With r2SCAN meta-GGA, we obtain for Co2 La8 Pt3 in C2/m a mean atomic volume of 31.2 Å^3/atom.
Calculations on I3 O1 Sc2 in C2/m with r²SCAN+rVV10 yield a distance to the convex hull of 7 meV per atom, a cohesive energy E<sub>c</sub> of 4.67 eV/atom, a ρ of 4.66 g/cm³ and a ΔH<sub>f</sub> (incl. SOC) of -2.053 eV/atom.